orthorhombic strontium stannate [Pnma, orthorhombic]; an optimally tuned hybrid (PBE-based, with a spin-orbit correction); calculated excess of the least direct gap over the band gap, by the optimally tuned hybrid: 0.04 eV
CaPb2O2Br2 [C2/m]; an optimally tuned hybrid (PBE-based, with a spin-orbit correction); calculated excess of the least direct gap over the band gap, by the optimally tuned hybrid: 0.09 eV